DFT results

Formula	Space group	Functional	Theoretical energy gap [eV]
monoclinic NaNpGeO₅	C2/c	DFT-HSE06	3.3
Na3NiOs2O9	P-3m1	DFT-HSE06	0.0